Calculated properties

Ru(CH<sub>2</sub>CHCHCH)(CO)<sub>3</sub> on Ru(0001) by RPBE//rev-vdW-DF2 (remark: the same calculation in rev-vdW-DF2 missed its lab check) → formation energy referenced to solid Ru and gas-phase CH<sub>4</sub>, H<sub>2</sub>O and H<sub>2</sub> 9.37 eV
CHCHC(O)CHCHC on Mo(110) by optB88-vdW//rev-vdW-DF2 (remark: the same calculation in rev-vdW-DF2 missed its lab check) → energy of formation from CH<sub>4</sub>(g), H<sub>2</sub>O(g) and H<sub>2</sub>(g) 3.84 eV
O interstitial defect in a low-density amorphous InGaZnO<sub>4</sub> network (5.24 g cm⁻³), at a site where it rests at charge 0 as a peroxide ion, with O bonded to Ga at 1.93 Å, In at 2.14 Å, and O bonded to In at 2.24 Å, Zn at 2.31 Å, In at 2.31 Å, Fermi level at the conduction band minimum, against ½O2 by r2SCAN (remark: a learned potential made the glass; not checked against measurements, and a related check on crystals missed; one site in one model) → ΔE<sub>f</sub> (charge 0) 0.89 eV, ΔE<sub>f</sub> (charge -2) -0.38 eV